{"formula": "ordered Mg0.5Zn2.5Ti2", "sg": "P4/mmm, #123", "xc": "DFT-r2SCAN", "net magnetic moment [μB per atom]": 0.00}
{"formula": "Ag7SiF12", "sg": "R-3", "xc": "DFT-r2SCAN", "nearest neighbours (Si–F) [Å]": 1.70, "nearest neighbours (Ag–F) [Å]": 2.18}
{"formula": "Ba3In2Si3", "sg": "Cmcm, #63", "xc": "DFT-r2SCAN", "field gradient Vzz (In) [×10²¹ V/m²]": 3.61, "field gradient's asymmetry (In)": 0.27, "quadrupole coupling size (In) [MHz]": 67.4, "highest NQR line (In) [MHz]": 11.2}
{"formula": "benitoite-type BaSi4O9", "xc": "DFT-HSE06", "calculated least direct gap [eV]": 6.40, "calculated band gap with spin-orbit coupling [eV]": 6.19}
{"formula": "LaAuS2", "sg": "Pc", "xc": "r2SCAN+rVV10", "volume [Å³ per atom]": 27.8}
{"formula": "Ti2SnTaO8", "sg": "Cmmm, #65", "xc": "r2SCAN+U", "electrons per atom (filled shells, Ta 5d)": 2.2, "band centre from the valence band top (filled shells, Ta 5d) [eV]": -6.59, "electrons per atom (filled shells, O 2p)": 5.0, "band centre from the valence band top (filled shells, O 2p) [eV]": -5.10}
{"formula": "Ba2Co2F11", "sg": "P3_2, #145", "xc": "r2SCAN+U", "nearest neighbours (Co–F) [Å]": 1.80, "nearest neighbours (F–F) [Å]": 1.95, "nearest neighbours (Ba–F) [Å]": 2.61}
{"formula": "Ta5GaB2", "sg": "I4/mcm", "xc": "DFT-r2SCAN", "mean interband ε2 from 800 to 2500 nm": 33}
{"formula": "La3Au2Zn4", "sg": "C2/m, #12", "xc": "DFT-r2SCAN", "states at the Fermi level [per eV per atom]": 0.71}
{"formula": "Ti3Nb2Mn", "sg": "P2_1/m, #11", "xc": "DFT-r2SCAN", "calculated band gap [eV]": 0.00}
{"formula": "NaCaB5O9", "sg": "P2_1/c, #14", "xc": "DFT-r2SCAN", "energy above hull [meV/atom]": 2, "cohesive energy [eV/atom]": 6.45, "density [g/cm³]": 2.64, "measured": "density = 2.601 g/cm³ (calculated from X-ray cell)"}
{"formula": "Er2FeSi2", "sg": "C2/m, #12", "xc": "DFT-r2SCAN", "states at the Fermi level per eV per atom of its element (Er 5d)": 0.44, "states at the Fermi level per eV per atom of its element (Fe 3d)": 0.58, "states at the Fermi level per eV per atom of its element (Si 3p)": 0.11}